Computed values

1. AlN, Mg$_{\mathrm{Al}}$–Mg$_{\mathrm{Al}}$ pair, charge +1, spin 3/2, about C1 symmetry, nucleus: N with 2 Al at 1.87 to 1.88 Å and 2 Mg at 2.05 to 2.09 Å, with the most spin: r²SCAN on HSE06 geometries (remark: in a test radical the isotropic part was over 25% off the all-electron value) isotropic ¹⁴N hyperfine coupling a 10.3 MHz, axial ¹⁴N hyperfine coupling b (A∥ = a + 2b) 9.20 MHz